* V-for-Ni substitution in amorphous Ni50Ta50, sample mean, one value per site: PBEsol on r²SCAN geometries (remark: not checked against measurements; a learned potential made the glass; only 1 site gave a value; sites were chosen for an easy hop of the host's atom) Em (hop into adjacent Ni vacancy) 2.22 eV